We ran harmonic transition-state theory on RPBE//rev-vdW-DF2 on SiHCl$_{3}$(ads) → SiHCl$_{2}$(ads) + Cl(ads) on C54 TiSi$_{2}$(111) (Si termination, CH$_{3}$ precoverage 8.8 nm⁻²) (1.36 nm² surface supercell) (remark: the surface itself rearranges; the layer rearranges into a higher form than its reference, and a lower one may exist; may include a further rebuilding of the surface; a lower path may have been missed; may be too fast, as any rise to the separated fragments isn't counted) and found that its log₁₀ of the reaction probability per gas-surface collision at 300 °C, without blocking by the layer is -33.1.

We ran harmonic transition-state theory on optB88-vdW//rev-vdW-DF2 on the reaction Mo((CH3)3CN)2Cl2* → Mo((CH3)3CN)Cl2* + (CH3)3CN* on Mo(110) precovered with 3.4 C2H5 per nm² (1.75 nm² surface supercell) (remark: the same calculation in rev-vdW-DF2 missed its lab check on clean surfaces' barriers; may be too fast, as any rise to the separated fragments isn't counted) and found that its log₁₀ of the reaction probability per gas-surface collision at 300 °C, without blocking by the layer is 0.0.

When the dissociation of adsorbed H$_{2}$ into 2 adsorbed H on Al-terminated Al$_{3}$Ti(110) precovered with Cl at 11.4 atoms/nm² (1.4 nm² surface supercell) is calculated with harmonic transition-state theory on optB88-vdW//rev-vdW-DF2 (remark: the same calculation in rev-vdW-DF2 missed its lab check on clean surfaces' barriers; the layer has a lower arrangement that the search missed; the barrier may be far too high, as the path may not begin at the reactant's lowest pose; the surface itself rearranges; may include a further rebuilding of the surface; a lower path may have been missed; DFT didn't follow the whole path), the log₁₀ of the reaction probability per gas-surface collision at 300 °C, without blocking by the layer is -7.9.

We ran harmonic transition-state theory on RPBE//rev-vdW-DF2 on the cleavage of H$_{2}$O$_{2}$* into OOH* and H* on the (111) face of iridium predosed with 2.5 Me-amd per square nanometre (1.61 nm² cell, Me-amd: N,N'-dimethylacetamidinate) (remark: any barrier to entering the layer is left out) and found that its log₁₀ of the reaction probability per gas-surface collision at 300 °C, without blocking by the layer is -4.6.

We ran harmonic transition-state theory on RPBE//rev-vdW-DF2 on HCHO* dissociation into HCO* + H* on the Ru(0001) surface at an acac coverage of 2.5 nm⁻² (1.59 nm² cell, acac: acetylacetonate) (remark: any barrier to entering the layer is left out) and found that its log₁₀ of the reaction probability per gas-surface collision at 300 °C, without blocking by the layer is -5.5.

When SiH$_{3}$OC(CH$_{3}$)(CHC(CH$_{3}$)(O))* → acac* + SiH$_{3}$* over NiSi(010), Ni/Si termination, axes b < a < c (acac: acetylacetonate) is calculated with harmonic transition-state theory on r²SCAN+rVV10//rev-vdW-DF2 (remark: the same calculation in rev-vdW-DF2 missed its lab check on barriers), the log10 of the reactive sticking coefficient at 300 °C is 0.0.

We ran harmonic transition-state theory on optB88-vdW//rev-vdW-DF2 on the dissociation of adsorbed H$_{2}$O into adsorbed OH and H on AlCl-precovered Al/Rh-terminated RhAl(110) (3.0 AlCl/nm²) (1.01 nm² surface supercell) (remark: the same calculation in rev-vdW-DF2 missed its lab check on clean surfaces' barriers; the search may have missed a lower arrangement of the layer; any barrier to entering the layer is left out) and found that its log₁₀ of the reaction probability per gas-surface collision at 300 °C, without blocking by the layer is -1.7.

We ran harmonic transition-state theory on rev-vdW-DF2 on the reaction HCHO* → CH2* + O* on Rh(111) precovered with 1.9 acac per nm² (1.57 nm² cell, acac: acetylacetonate) (remark: this method missed its lab check on clean surfaces' barriers; any barrier to entering the layer is left out) and found that its log₁₀ of the reaction probability per gas-surface collision at 300 °C, without blocking by the layer is -4.2.

When the reaction Al(CH3CH(CH2)CH3)3* → Al(CH3CH(CH2)CH3)2* + CH3CH(CH2)CH3* on Al/Ni-terminated NiAl(110) precovered with 1.8 dmap per nm² (1.64 nm² cell, dmap: 1-dimethylamino-2-propoxide) is calculated with harmonic transition-state theory on r²SCAN+rVV10//rev-vdW-DF2 (remark: the same calculation in rev-vdW-DF2 missed its lab check on clean surfaces' barriers; the layer rearranges into a higher form than its reference, and a lower one may exist; the search may have missed a lower arrangement of the layer; any barrier to entering the layer is left out; may be too fast, as any rise to the separated fragments isn't counted), the log₁₀ of the reaction probability per gas-surface collision at 300 °C, without blocking by the layer is -6.6.

When MoO$_{2}$Cl$_{2}$* dissociation into MoOCl$_{2}$* and O* on Si-terminated Mo$_{3}$Si(110) with 7.4 preadsorbed Cl atoms per nm² (1.35 nm² surface supercell) is calculated with harmonic transition-state theory on rev-vdW-DF2 (remark: this method missed its lab check on clean surfaces' barriers; the layer rearranges into a higher form than its reference, and a lower one may exist; any barrier to entering the layer is left out; may be too fast, as any rise to the separated fragments isn't counted), the log₁₀ of the reaction probability per gas-surface collision at 300 °C, without blocking by the layer is -1.2.

We ran harmonic transition-state theory on optB88-vdW//rev-vdW-DF2 on Si$_{3}$H$_{8}$* → SiH$_{3}$SiHSiH$_{3}$* + H* on Br-precovered, Si-terminated tetragonal MoSi$_{2}$(112) (6.5 Br/nm²) (1.24 nm² surface supercell) (remark: the same calculation in rev-vdW-DF2 missed its lab check on clean surfaces' barriers; the layer has a lower arrangement that the search missed; the surface itself rearranges; the layer rearranges into a higher form than its reference, and a lower one may exist) and found that its log₁₀ of the reaction probability per gas-surface collision at 300 °C, without blocking by the layer is -11.1.

When WCl$_{5}$* → WCl$_{4}$* + Cl* on H-precovered, Si-terminated tetragonal WSi$_{2}$(112) (7.2 H/nm²) (1.24 nm² surface supercell) is calculated with harmonic transition-state theory on RPBE//rev-vdW-DF2 (remark: the surface itself rearranges; the layer rearranges into a higher form than its reference, and a lower one may exist; may be too fast, as any rise to the separated fragments isn't counted), the log₁₀ of the reaction probability per gas-surface collision at 300 °C, without blocking by the layer is -11.9.